Relaxed structures from a DFT study of these cases:
- MoCl5 adsorbed on a full inhibitor layer of benzoic acid (bound by PhCOOH → C7H5O2* + ½ H2; 2.0 per nm²) on bare Mo(110)
- the reaction MoCl5 → MoCl4* + Cl* at a full inhibitor layer of benzoic acid (bound by PhCOOH → C7H5O2* + ½ H2; 2.0 per nm²) on bare Mo(110)
- the reaction [C7H5O2]* + MoCl5 → Cl* + [C7H5O2]MoCl4* at a full inhibitor layer of benzoic acid (bound by PhCOOH → C7H5O2* + ½ H2; 2.0 per nm²) on bare Mo(110)
- MoCl5 adsorbed on a full inhibitor layer of benzoic acid (bound by PhCOOH → C7H5O2* + ½ H2; 2.0 per nm²), less one molecule per cell, on bare Mo(110)

They can include metastable forms and reference structures, such as a clean host or a free molecule. Learned potentials proposed many of the starting structures, and made any amorphous part.

A slab (C21Cl5H15Mo89O6, net moment 2 μB), relaxed in r2SCAN+rVV10 with the first 44 atoms held:
136
Lattice="12.9631 0 0 -6.1003 11.8623 0 0 0 27.5" pbc="T T F"
Mo 6.482 0 6
Mo 9.15 0.539 6
Mo 11.819 1.078 6
Mo 1.525 1.618 6
Mo 4.194 2.157 6
Mo 6.863 2.696 6
Mo 9.532 3.235 6
Mo -0.762 3.774 6
Mo 1.906 4.314 6
Mo 4.575 4.853 6
Mo 7.244 5.392 6
Mo -3.05 5.931 6
Mo -0.381 6.47 6
Mo 2.288 7.01 6
Mo 4.957 7.549 6
Mo 7.625 8.088 6
Mo -2.669 8.627 6
Mo 0 9.166 6
Mo 2.669 9.706 6
Mo 5.338 10.245 6
Mo -4.957 10.784 6
Mo -2.288 11.323 6
Mo 0 0 8.223
Mo 2.669 0.539 8.223
Mo 5.338 1.078 8.223
Mo 8.007 1.618 8.223
Mo 10.676 2.157 8.223
Mo 0.381 2.696 8.223
Mo 3.05 3.235 8.223
Mo 5.719 3.774 8.223
Mo 8.388 4.314 8.223
Mo -1.906 4.853 8.223
Mo 0.763 5.392 8.223
Mo 3.431 5.931 8.223
Mo 6.1 6.47 8.223
Mo 8.769 7.01 8.223
Mo -1.525 7.549 8.223
Mo 1.144 8.088 8.223
Mo 3.813 8.627 8.223
Mo 6.482 9.166 8.223
Mo -3.813 9.706 8.223
Mo -1.144 10.245 8.223
Mo 1.525 10.784 8.223
Mo 4.194 11.323 8.223
Mo 9.157 0.557 10.45
Mo 11.812 1.066 10.446
Mo -0.771 3.746 10.439
Mo 4.555 4.871 10.396
Mo -0.365 6.445 10.442
Mo 2.287 7.007 10.423
Mo 7.62 8.08 10.416
Mo -2.696 8.626 10.449
Mo -0.009 9.164 10.397
Mo -2.294 11.328 10.437
Mo 6.475 0.004 10.467
Mo 1.532 1.612 10.455
Mo 4.189 2.148 10.462
Mo 6.868 2.691 10.475
Mo 9.531 3.241 10.49
Mo 1.897 4.315 10.467
Mo 7.259 5.405 10.466
Mo -3.035 5.935 10.461
Mo 4.955 7.564 10.47
Mo 2.678 9.707 10.467
Mo 5.352 10.256 10.488
Mo -4.955 10.775 10.479
Mo 0.706 5.376 12.538
Mo -3.824 9.655 12.543
Mo 1.518 10.808 12.521
Mo 5.312 1.017 12.635
Mo 0.384 2.696 12.64
Mo 3.015 3.26 12.627
Mo 5.67 3.815 12.571
Mo 8.451 4.321 12.607
Mo 6.133 6.497 12.605
Mo -1.527 7.532 12.585
Mo 1.139 8.087 12.647
Mo 3.728 8.608 12.599
Mo -1.101 10.209 12.642
Mo 0.066 0.031 12.663
Mo 2.736 0.532 12.659
Mo 7.923 1.635 12.676
Mo 10.681 2.12 12.671
Mo -1.939 4.852 12.719
Mo 3.448 5.965 12.687
Mo 8.767 6.962 12.742
Mo 6.51 9.146 12.686
Mo 4.171 11.307 12.703
O 8.016 3.113 14.416
O 3.861 9.815 14.437
O 6.461 1.493 14.452
C 6.713 2.812 14.498
C -2.468 6.52 14.649
C 0.542 9.635 14.612
C 5.131 10.166 14.639
C 4.323 3.437 14.673
O -2.086 5.247 14.719
C 6.063 5.211 14.674
O 9.204 6.825 14.734
C -0.038 7.233 14.67
C -1.839 8.97 14.714
O 6.068 9.278 14.726
C 10.417 0.685 14.783
C 0.176 1.54 14.782
C -0.887 2.506 14.787
C 5.721 3.803 14.76
C 3.298 4.451 14.792
C 5.02 6.208 14.778
C -1.465 7.561 14.752
C 0.959 8.261 14.819
C -0.845 9.991 14.829
C 5.401 11.579 14.774
C 12.877 0.133 14.873
C 10.715 2.083 14.901
C 3.645 5.832 14.926
H 1.271 10.397 14.917
H 4.081 2.438 15.014
H 7.062 5.489 14.998
H 0.225 6.22 14.99
H -2.852 9.207 15.045
Cl 3.059 0.368 15.135
H 9.445 0.359 15.136
H 1.147 1.869 15.125
H -0.669 3.508 15.134
H 5.305 7.198 15.12
H 2.339 4.142 15.195
H 9.986 2.753 15.335
H -1.074 10.918 15.331
H 2.97 6.496 15.446
H 1.881 8.07 15.35
H -5.48 11.334 15.355
Cl 5.341 0.669 17.52
Cl 1.966 2.502 17.563
Cl -4.052 10.415 17.644
Mo 3.103 0.552 17.786
Cl 3.147 0.609 20.056

A slab (C21Cl5H15Mo89O6, net moment 2.2 μB), relaxed in r2SCAN+rVV10 with the first 44 atoms held:
136
Lattice="12.9631 0 0 -6.1003 11.8623 0 0 0 27.5" pbc="T T F"
Mo 6.482 0 6
Mo 9.15 0.539 6
Mo 11.819 1.078 6
Mo 1.525 1.618 6
Mo 4.194 2.157 6
Mo 6.863 2.696 6
Mo 9.532 3.235 6
Mo -0.762 3.774 6
Mo 1.906 4.314 6
Mo 4.575 4.853 6
Mo 7.244 5.392 6
Mo -3.05 5.931 6
Mo -0.381 6.47 6
Mo 2.288 7.01 6
Mo 4.957 7.549 6
Mo 7.625 8.088 6
Mo -2.669 8.627 6
Mo 0 9.166 6
Mo 2.669 9.706 6
Mo 5.338 10.245 6
Mo -4.957 10.784 6
Mo -2.288 11.323 6
Mo 0 0 8.223
Mo 2.669 0.539 8.223
Mo 5.338 1.078 8.223
Mo 8.007 1.618 8.223
Mo 10.676 2.157 8.223
Mo 0.381 2.696 8.223
Mo 3.05 3.235 8.223
Mo 5.719 3.774 8.223
Mo 8.388 4.314 8.223
Mo -1.906 4.853 8.223
Mo 0.763 5.392 8.223
Mo 3.431 5.931 8.223
Mo 6.1 6.47 8.223
Mo 8.769 7.01 8.223
Mo -1.525 7.549 8.223
Mo 1.144 8.088 8.223
Mo 3.813 8.627 8.223
Mo 6.482 9.166 8.223
Mo -3.813 9.706 8.223
Mo -1.144 10.245 8.223
Mo 1.525 10.784 8.223
Mo 4.194 11.323 8.223
Mo 9.156 0.556 10.449
Mo 11.808 1.066 10.445
Mo -0.769 3.746 10.44
Mo 4.557 4.87 10.397
Mo -0.364 6.444 10.442
Mo 2.287 7.006 10.421
Mo 7.621 8.081 10.414
Mo -0.01 9.165 10.398
Mo -2.293 11.327 10.439
Mo 6.475 0.006 10.467
Mo 1.532 1.611 10.455
Mo 4.188 2.15 10.46
Mo 6.872 2.691 10.475
Mo 9.531 3.241 10.492
Mo 1.9 4.315 10.466
Mo 7.261 5.405 10.468
Mo -3.033 5.935 10.462
Mo 4.956 7.564 10.468
Mo -2.696 8.627 10.452
Mo 2.677 9.707 10.466
Mo 5.351 10.255 10.486
Mo -4.955 10.774 10.479
Mo 0.711 5.376 12.54
Mo -3.828 9.651 12.55
Mo 1.513 10.808 12.52
Mo 0.056 0.027 12.648
Mo 5.307 1.017 12.637
Mo 0.387 2.693 12.634
Mo 3.017 3.257 12.63
Mo 5.669 3.813 12.572
Mo 8.451 4.318 12.61
Mo 6.139 6.498 12.605
Mo -1.523 7.533 12.586
Mo 1.139 8.084 12.644
Mo 3.724 8.609 12.595
Mo 2.744 0.537 12.657
Mo 7.923 1.633 12.68
Mo 10.679 2.12 12.674
Mo -1.937 4.848 12.72
Mo 3.454 5.968 12.682
Mo 8.77 6.96 12.748
Mo 6.505 9.146 12.683
Mo -1.101 10.212 12.653
Mo 4.167 11.308 12.704
O 8.006 3.097 14.413
O 3.837 9.822 14.43
O 6.442 1.485 14.464
C 6.701 2.802 14.502
C -2.459 6.51 14.648
C 0.552 9.623 14.62
C 5.106 10.166 14.641
C 4.314 3.448 14.672
O -2.078 5.238 14.715
C 6.073 5.204 14.674
O 9.212 6.814 14.728
C -0.028 7.22 14.671
C -1.829 8.957 14.718
O 6.04 9.276 14.706
C 12.861 0.12 14.845
C 10.405 0.688 14.795
C 0.172 1.528 14.752
C -0.889 2.498 14.787
C 5.716 3.801 14.759
C 3.3 4.475 14.783
C 5.041 6.212 14.78
C -1.454 7.55 14.75
C 0.966 8.249 14.82
C -0.835 9.978 14.839
C 5.381 11.577 14.776
C 10.714 2.084 14.91
C 3.664 5.849 14.923
H 1.284 10.381 14.925
H 4.055 2.463 15.04
H 7.074 5.472 15.002
H 0.237 6.208 14.993
Cl 3.039 0.309 15.146
H 1.14 1.878 15.085
H -0.656 3.491 15.148
H 5.337 7.197 15.127
H -2.838 9.189 15.068
H 9.433 0.368 15.154
H 2.347 4.172 15.203
H 9.993 2.758 15.349
H 1.892 8.056 15.342
H -5.501 11.264 15.259
H 2.996 6.516 15.448
H -1.062 10.889 15.371
Cl -4.389 9.776 16.967
Mo 1.926 0.257 17.337
Cl 2.118 2.652 17.331
Cl -0.135 0.39 18.257
Cl 3.511 0.026 18.899

A slab (C21H15Mo88O6), relaxed in r2SCAN+rVV10 with the first 44 atoms held:
130
Lattice="12.9631 0 0 -6.1003 11.8623 0 0 0 22.5" pbc="T T F"
Mo 6.482 0 6
Mo 9.15 0.539 6
Mo 11.819 1.078 6
Mo 1.525 1.618 6
Mo 4.194 2.157 6
Mo 6.863 2.696 6
Mo 9.532 3.235 6
Mo -0.762 3.774 6
Mo 1.906 4.314 6
Mo 4.575 4.853 6
Mo 7.244 5.392 6
Mo -3.05 5.931 6
Mo -0.381 6.47 6
Mo 2.288 7.01 6
Mo 4.957 7.549 6
Mo 7.625 8.088 6
Mo -2.669 8.627 6
Mo 0 9.166 6
Mo 2.669 9.706 6
Mo 5.338 10.245 6
Mo -4.957 10.784 6
Mo -2.288 11.323 6
Mo 0 0 8.223
Mo 2.669 0.539 8.223
Mo 5.338 1.078 8.223
Mo 8.007 1.618 8.223
Mo 10.676 2.157 8.223
Mo 0.381 2.696 8.223
Mo 3.05 3.235 8.223
Mo 5.719 3.774 8.223
Mo 8.388 4.314 8.223
Mo -1.906 4.853 8.223
Mo 0.763 5.392 8.223
Mo 3.431 5.931 8.223
Mo 6.1 6.47 8.223
Mo 8.769 7.01 8.223
Mo -1.525 7.549 8.223
Mo 1.144 8.088 8.223
Mo 3.813 8.627 8.223
Mo 6.482 9.166 8.223
Mo -3.813 9.706 8.223
Mo -1.144 10.245 8.223
Mo 1.525 10.784 8.223
Mo 4.194 11.323 8.223
Mo 11.813 1.064 10.446
Mo 1.539 1.611 10.444
Mo 4.201 2.164 10.439
Mo -0.769 3.745 10.441
Mo 4.556 4.873 10.399
Mo -0.37 6.447 10.443
Mo 2.283 7.011 10.428
Mo 7.619 8.072 10.417
Mo -0.009 9.164 10.406
Mo -2.294 11.333 10.434
Mo 6.479 0.006 10.471
Mo 9.16 0.556 10.457
Mo 6.876 2.692 10.478
Mo 9.537 3.239 10.494
Mo 1.897 4.321 10.466
Mo 7.259 5.4 10.469
Mo -3.034 5.933 10.465
Mo 4.95 7.564 10.475
Mo -2.697 8.628 10.454
Mo 2.678 9.708 10.473
Mo 5.348 10.253 10.492
Mo -4.972 10.758 10.466
Mo 2.744 0.552 12.54
Mo 0.71 5.382 12.536
Mo -3.822 9.663 12.545
Mo 1.502 10.826 12.527
Mo 5.287 1.026 12.641
Mo 0.413 2.677 12.639
Mo 3.031 3.254 12.64
Mo 5.672 3.808 12.577
Mo 8.457 4.307 12.618
Mo 6.127 6.486 12.61
Mo -1.533 7.539 12.593
Mo 3.715 8.615 12.608
Mo 0.093 0.007 12.665
Mo 7.933 1.627 12.679
Mo 10.708 2.116 12.684
Mo -1.929 4.849 12.72
Mo 3.438 5.963 12.693
Mo 8.76 6.944 12.74
Mo 1.124 8.101 12.654
Mo 6.516 9.128 12.685
Mo -1.134 10.245 12.679
Mo 4.191 11.31 12.712
O 8.001 3.08 14.431
O 3.886 9.833 14.445
O 6.428 1.468 14.483
C 6.694 2.784 14.51
C -2.474 6.511 14.643
C 0.429 9.731 14.645
C 5.167 10.158 14.633
C 4.296 3.408 14.712
O -2.059 5.248 14.726
C 6.04 5.186 14.671
O 9.189 6.786 14.737
C -0.068 7.302 14.696
C -1.927 8.981 14.693
O 6.085 9.249 14.733
C 10.509 0.693 14.791
C 0.304 1.485 14.819
C -0.742 2.475 14.806
C 5.701 3.776 14.77
C 3.275 4.423 14.825
C 4.995 6.185 14.775
C -1.503 7.584 14.758
C 0.893 8.364 14.83
C 5.472 11.564 14.773
C 0 0.082 14.882
C 10.84 2.087 14.906
C 3.62 5.811 14.933
C -0.973 10.043 14.86
H 1.138 10.513 14.947
H 4.059 2.403 15.043
H 7.039 5.466 14.995
H 0.225 6.301 15.021
H -2.961 9.169 14.995
H -0.51 3.479 15.143
H 5.281 7.177 15.112
H 9.535 0.386 15.156
H 1.285 1.787 15.171
H 2.308 4.125 15.214
H 10.131 2.771 15.353
H 2.944 6.484 15.442
H 1.826 8.201 15.354
H -1.254 10.959 15.363
H -5.418 11.254 15.36

A slab (C21Cl5H15Mo89O6, net moment 2 μB), relaxed in r2SCAN+rVV10 with the first 44 atoms held:
136
Lattice="12.9631 0 0 -6.1003 11.8623 0 0 0 27.5" pbc="T T F"
Mo 6.482 0 6
Mo 9.15 0.539 6
Mo 11.819 1.078 6
Mo 1.525 1.618 6
Mo 4.194 2.157 6
Mo 6.863 2.696 6
Mo 9.532 3.235 6
Mo -0.762 3.774 6
Mo 1.906 4.314 6
Mo 4.575 4.853 6
Mo 7.244 5.392 6
Mo -3.05 5.931 6
Mo -0.381 6.47 6
Mo 2.288 7.01 6
Mo 4.957 7.549 6
Mo 7.625 8.088 6
Mo -2.669 8.627 6
Mo 0 9.166 6
Mo 2.669 9.706 6
Mo 5.338 10.245 6
Mo -4.957 10.784 6
Mo -2.288 11.323 6
Mo 0 0 8.223
Mo 2.669 0.539 8.223
Mo 5.338 1.078 8.223
Mo 8.007 1.618 8.223
Mo 10.676 2.157 8.223
Mo 0.381 2.696 8.223
Mo 3.05 3.235 8.223
Mo 5.719 3.774 8.223
Mo 8.388 4.314 8.223
Mo -1.906 4.853 8.223
Mo 0.763 5.392 8.223
Mo 3.431 5.931 8.223
Mo 6.1 6.47 8.223
Mo 8.769 7.01 8.223
Mo -1.525 7.549 8.223
Mo 1.144 8.088 8.223
Mo 3.813 8.627 8.223
Mo 6.482 9.166 8.223
Mo -3.813 9.706 8.223
Mo -1.144 10.245 8.223
Mo 1.525 10.784 8.223
Mo 4.194 11.323 8.223
Mo 11.819 1.066 10.442
Mo 1.534 1.61 10.447
Mo 4.205 2.16 10.448
Mo -0.771 3.752 10.444
Mo 4.564 4.87 10.403
Mo -0.366 6.449 10.444
Mo 2.286 7.008 10.428
Mo 4.931 7.542 10.437
Mo 7.605 8.078 10.447
Mo -0.01 9.166 10.407
Mo 5.324 10.258 10.438
Mo -2.298 11.325 10.441
Mo 6.476 0.002 10.477
Mo 9.16 0.56 10.46
Mo 6.876 2.683 10.483
Mo 9.536 3.242 10.484
Mo 1.907 4.319 10.462
Mo 7.262 5.4 10.484
Mo -3.04 5.937 10.474
Mo -2.704 8.625 10.489
Mo 2.678 9.708 10.467
Mo -4.963 10.775 10.463
Mo 2.725 0.537 12.547
Mo 0.741 5.384 12.547
Mo 6.468 9.094 12.499
Mo 1.504 10.814 12.521
Mo 5.28 1.009 12.65
Mo 0.431 2.661 12.631
Mo 3.03 3.238 12.64
Mo 5.683 3.797 12.589
Mo 8.459 4.319 12.629
Mo 6.088 6.43 12.637
Mo -1.501 7.536 12.603
Mo 1.155 8.088 12.629
Mo 3.783 8.628 12.598
Mo -3.796 9.746 12.597
Mo 7.935 1.628 12.68
Mo 10.701 2.128 12.66
Mo -1.897 4.828 12.677
Mo 3.442 5.945 12.698
Mo -1.134 10.209 12.721
Mo 4.206 11.302 12.699
Mo 6.868 11.845 12.688
Mo 8.796 6.907 12.888
O 8.013 3.074 14.426
O 3.747 9.938 14.415
O 6.448 1.452 14.467
C 6.705 2.773 14.507
Cl 7.831 8.779 14.491
C 0.558 9.672 14.631
C 4.306 3.391 14.709
O -1.779 5.135 14.7
C 6.049 5.172 14.732
C -2.24 6.374 14.702
C 0.132 7.231 14.676
C 10.424 0.774 14.754
C 0.266 1.398 14.802
C -0.723 2.448 14.767
C 5.711 3.759 14.784
C 3.284 4.404 14.823
C 5.003 6.164 14.816
O 9.428 6.575 14.829
C -1.306 7.477 14.787
C 1.057 8.318 14.808
C -1.757 8.856 14.839
C 5.332 11.576 14.814
C 12.832 0.028 14.927
C 10.841 2.139 14.874
C 3.623 5.792 14.944
C -0.84 9.944 14.91
H 1.258 10.465 14.923
H 4.066 2.385 15.036
H 0.463 6.238 14.997
H 9.435 0.54 15.134
H -0.439 3.438 15.104
H 7.037 5.444 15.093
C 4.819 10.236 15.127
H 1.262 1.646 15.153
H 2.316 4.1 15.207
H 5.275 7.152 15.177
H -2.763 9.018 15.199
H 10.173 2.864 15.318
H 2.013 8.184 15.295
H -1.123 10.858 15.418
H -5.578 11.183 15.417
H 2.954 6.453 15.477
O 5.326 9.427 15.915
Cl 6.928 7.553 17.618
Cl 3.163 8.535 17.776
Mo 5.341 9.088 18.112
Cl 5.857 11.289 18.234
Cl 5.322 8.716 20.354

A slab (C21Cl5H15Mo89O6, net moment 2 μB), relaxed in r2SCAN+rVV10 with the first 44 atoms held:
136
Lattice="12.9631 0 0 -6.1003 11.8623 0 0 0 27.5" pbc="T T F"
Mo 6.482 0 6
Mo 9.15 0.539 6
Mo 11.819 1.078 6
Mo 1.525 1.618 6
Mo 4.194 2.157 6
Mo 6.863 2.696 6
Mo 9.532 3.235 6
Mo -0.762 3.774 6
Mo 1.906 4.314 6
Mo 4.575 4.853 6
Mo 7.244 5.392 6
Mo -3.05 5.931 6
Mo -0.381 6.47 6
Mo 2.288 7.01 6
Mo 4.957 7.549 6
Mo 7.625 8.088 6
Mo -2.669 8.627 6
Mo 0 9.166 6
Mo 2.669 9.706 6
Mo 5.338 10.245 6
Mo -4.957 10.784 6
Mo -2.288 11.323 6
Mo 0 0 8.223
Mo 2.669 0.539 8.223
Mo 5.338 1.078 8.223
Mo 8.007 1.618 8.223
Mo 10.676 2.157 8.223
Mo 0.381 2.696 8.223
Mo 3.05 3.235 8.223
Mo 5.719 3.774 8.223
Mo 8.388 4.314 8.223
Mo -1.906 4.853 8.223
Mo 0.763 5.392 8.223
Mo 3.431 5.931 8.223
Mo 6.1 6.47 8.223
Mo 8.769 7.01 8.223
Mo -1.525 7.549 8.223
Mo 1.144 8.088 8.223
Mo 3.813 8.627 8.223
Mo 6.482 9.166 8.223
Mo -3.813 9.706 8.223
Mo -1.144 10.245 8.223
Mo 1.525 10.784 8.223
Mo 4.194 11.323 8.223
Mo 11.815 1.071 10.445
Mo 1.525 1.616 10.446
Mo -0.773 3.753 10.435
Mo 4.562 4.867 10.405
Mo -0.362 6.441 10.439
Mo 2.296 7.002 10.418
Mo 7.619 8.081 10.411
Mo -2.698 8.626 10.444
Mo -0.003 9.165 10.401
Mo -2.298 11.327 10.436
Mo 9.153 0.56 10.456
Mo 4.193 2.136 10.474
Mo 6.867 2.69 10.465
Mo 9.532 3.245 10.493
Mo 1.904 4.311 10.467
Mo 7.255 5.402 10.474
Mo -3.042 5.931 10.461
Mo 4.953 7.566 10.467
Mo 2.676 9.712 10.475
Mo 5.35 10.264 10.487
Mo -4.954 10.777 10.471
Mo 0.378 11.858 10.473
Mo 0.707 5.375 12.535
Mo -3.821 9.652 12.54
Mo 5.32 1.042 12.623
Mo 7.934 1.625 12.649
Mo 0.383 2.705 12.646
Mo 3.015 3.264 12.628
Mo 5.667 3.78 12.6
Mo 8.435 4.297 12.614
Mo 6.132 6.507 12.597
Mo -1.534 7.519 12.575
Mo 1.145 8.084 12.634
Mo 3.726 8.621 12.603
Mo -1.102 10.194 12.632
Mo 1.513 10.84 12.566
Mo 0.09 0.042 12.671
Mo 2.71 0.514 12.669
Mo 10.71 2.135 12.677
Mo -1.94 4.849 12.717
Mo 3.452 5.968 12.688
Mo 8.769 6.965 12.737
Mo 6.516 9.151 12.67
Mo 4.17 11.329 12.699
O 7.962 3.081 14.394
O 3.907 9.84 14.408
C 0.511 9.626 14.523
C 6.054 5.27 14.649
C -2.477 6.508 14.636
C 5.175 10.186 14.629
C 6.669 2.833 14.666
C 4.302 3.513 14.684
O -2.095 5.237 14.714
C 5.005 6.271 14.742
O 9.194 6.815 14.724
C -0.047 7.228 14.666
C -1.474 7.552 14.741
C -1.857 8.957 14.712
O 6.105 9.294 14.717
C 10.455 0.701 14.767
C 0.21 1.571 14.828
C -0.86 2.529 14.813
C 5.697 3.883 14.767
C 3.276 4.521 14.802
C 0.944 8.262 14.788
C -0.866 9.979 14.806
C 5.447 11.601 14.76
C -0.045 0.161 14.889
C 10.742 2.097 14.906
C 3.634 5.897 14.925
H 1.234 10.395 14.851
Cl 3.154 0.448 15.012
H 7.048 5.543 14.993
H 0.219 6.219 14.997
H 9.494 0.36 15.145
H 4.067 2.523 15.051
H 5.291 7.258 15.089
H -2.869 9.187 15.05
O 6.445 1.632 15.243
H 1.179 1.895 15.185
H -0.654 3.535 15.156
H 2.319 4.219 15.213
H -1.083 10.89 15.344
H 10.006 2.752 15.353
H 2.971 6.573 15.443
H 1.846 8.113 15.365
H -5.435 11.364 15.368
Cl 1.915 11.352 16.836
Mo 6.614 1.413 17.226
Cl 5.277 3.315 17.676
Cl 5.119 0.104 18.295
Cl 8.365 2.355 18.289

A slab (C21Cl5H15Mo89O6, net moment 2 μB), relaxed in r2SCAN+rVV10 with the first 44 atoms held:
136
Lattice="12.9631 0 0 -6.1003 11.8623 0 0 0 27.5" pbc="T T F"
Mo 6.482 0 6
Mo 9.15 0.539 6
Mo 11.819 1.078 6
Mo 1.525 1.618 6
Mo 4.194 2.157 6
Mo 6.863 2.696 6
Mo 9.532 3.235 6
Mo -0.762 3.774 6
Mo 1.906 4.314 6
Mo 4.575 4.853 6
Mo 7.244 5.392 6
Mo -3.05 5.931 6
Mo -0.381 6.47 6
Mo 2.288 7.01 6
Mo 4.957 7.549 6
Mo 7.625 8.088 6
Mo -2.669 8.627 6
Mo 0 9.166 6
Mo 2.669 9.706 6
Mo 5.338 10.245 6
Mo -4.957 10.784 6
Mo -2.288 11.323 6
Mo 0 0 8.223
Mo 2.669 0.539 8.223
Mo 5.338 1.078 8.223
Mo 8.007 1.618 8.223
Mo 10.676 2.157 8.223
Mo 0.381 2.696 8.223
Mo 3.05 3.235 8.223
Mo 5.719 3.774 8.223
Mo 8.388 4.314 8.223
Mo -1.906 4.853 8.223
Mo 0.763 5.392 8.223
Mo 3.431 5.931 8.223
Mo 6.1 6.47 8.223
Mo 8.769 7.01 8.223
Mo -1.525 7.549 8.223
Mo 1.144 8.088 8.223
Mo 3.813 8.627 8.223
Mo 6.482 9.166 8.223
Mo -3.813 9.706 8.223
Mo -1.144 10.245 8.223
Mo 1.525 10.784 8.223
Mo 4.194 11.323 8.223
Mo 9.154 0.551 10.447
Mo 11.813 1.073 10.442
Mo 1.523 1.609 10.441
Mo -0.772 3.756 10.439
Mo 4.569 4.882 10.42
Mo -0.357 6.448 10.439
Mo 2.291 7.014 10.416
Mo 7.612 8.07 10.428
Mo -2.694 8.629 10.441
Mo -0.003 9.168 10.41
Mo -4.964 10.766 10.443
Mo -2.288 11.331 10.439
Mo 4.206 2.153 10.485
Mo 6.876 2.679 10.455
Mo 9.533 3.244 10.491
Mo 1.913 4.309 10.475
Mo 7.256 5.393 10.481
Mo -3.043 5.931 10.462
Mo 4.946 7.574 10.459
Mo 2.676 9.711 10.482
Mo 5.342 10.26 10.492
Mo 0.382 11.857 10.467
Mo -3.811 9.668 12.537
Mo 2.671 0.504 12.567
Mo 7.922 1.606 12.63
Mo 0.39 2.721 12.637
Mo 3.03 3.233 12.61
Mo 5.659 3.82 12.611
Mo 8.422 4.283 12.627
Mo 0.734 5.381 12.553
Mo 3.479 5.948 12.646
Mo -1.527 7.524 12.577
Mo 1.148 8.083 12.642
Mo 3.741 8.605 12.636
Mo -1.111 10.205 12.646
Mo 1.501 10.835 12.574
Mo 0.089 0.046 12.663
Mo 5.318 1.098 12.691
Mo 10.711 2.148 12.673
Mo -1.945 4.859 12.709
Mo 6.152 6.541 12.669
Mo 8.785 6.981 12.725
Mo 6.53 9.191 12.67
Mo 4.161 11.357 12.694
O 7.887 2.944 14.304
O 3.917 9.902 14.401
C 6.535 2.793 14.588
C 4.359 4.177 14.648
C -2.482 6.525 14.636
C 0.513 9.629 14.577
C 5.188 10.249 14.622
O -2.116 5.25 14.711
O 9.195 6.849 14.72
C -0.053 7.228 14.661
C -1.476 7.559 14.743
C -1.861 8.964 14.727
O 6.117 9.359 14.712
C 10.471 0.755 14.768
Cl 3.527 0.954 14.758
C 0.237 1.613 14.832
C -0.832 2.572 14.804
C 5.807 4.045 14.788
C 6.588 5.236 14.816
C 3.745 5.484 14.849
C 4.57 6.646 14.827
C 0.944 8.255 14.805
C -0.873 9.982 14.83
C 5.464 11.657 14.76
C -0.024 0.207 14.892
C 10.764 2.148 14.902
C 6.006 6.518 14.903
H 1.231 10.395 14.914
H 3.768 3.336 15.011
H 0.206 6.214 14.982
H -0.621 3.579 15.14
H 7.634 5.153 15.087
H -2.876 9.185 15.062
H 9.51 0.419 15.15
H 1.207 1.947 15.181
H 4.153 7.58 15.189
O 6.312 1.662 15.287
H 10.032 2.807 15.349
H 6.589 7.326 15.32
H -1.103 10.904 15.348
H 2.789 5.526 15.357
H 1.845 8.067 15.375
H -5.42 11.4 15.368
Cl 1.892 11.541 16.871
Mo 6.395 1.453 17.242
Cl 4.834 3.194 17.611
Cl -1.125 11.833 18.2
Cl 7.988 2.56 18.392
